First-principles data

Formula; Space group; System; Theory; Remark; Surface energy per unit area [J/m²]
(0 5 1) TiTa2Co2CuInSn2 surface; Imm2; spin polarisation off; r2SCAN; may be polar; 2.11